r2SCAN+rVV10 predicts that Br9Cs3Sc2 (P63/mmc, no. 194) has a formation energy per atom of -2.1 eV atom⁻¹.